With r2SCAN with HSE06 band edges, we obtain for a Nb-on-Zr substitution (NbZr) in strontium zirconium oxide Sr2ZrO4 [Pbam, No. 55] a zero-phonon energy for hole capture at a centre of charge 0 of 3.87 eV, a lattice relaxation energy for hole capture by the 0 charge state of 1.29 eV, a mean energy of the phonons coupled to hole capture by a centre of charge 0 of 60 meV, a lower-bound Huang-Rhys factor for capture of a hole by the defect with charge 0 of 21.4, a classical activation barrier to radiationless hole capture at a centre of charge 0 of 1.29 eV and a peak emission energy Eem for hole capture at charge 0 (if radiative) of 2.58 eV.
Calculations on Al on Si's site in sillimanite (Al2SiO5) [Pnma] with r2SCAN with HSE06 band edges yield a zero-phonon line energy E_ZPL for capture of an electron by the defect with charge 0 of 5.44 eV, a Franck–Condon relaxation energy on electron trapping by the 0 charge state of 1.22 eV, a ⟨ħω⟩ (e⁻ capture, initial q = 0) of 77 meV, a lower bound on the electron–phonon coupling strength (Huang–Rhys S) for electron capture at defect charge 0 of 15.8, a classical barrier for electron capture by multiphonon emission at a center of charge 0 of 3.64 eV and a photoluminescence peak energy for radiative recombination of a conduction-band electron with the defect in charge state 0 of 4.22 eV.